Simulation summary

At the r2SCAN+rVV10 level, EuFrSb (P4/nmm, No. 129) shows a field gradient Vzz (Sb) of 5.02 ×10²¹ V/m², a field gradient's asymmetry (Sb) of 0.00, a quadrupole coupling size (Sb) of 65.9 MHz and a highest NQR line (Sb) of 19.8 MHz.
According to r²SCAN, Ge3La2PPt4 (P-4m2, No. 115) has a permittivity at 633 nm (ε1) of 0.66 and a permittivity at 633 nm (ε2) of 15.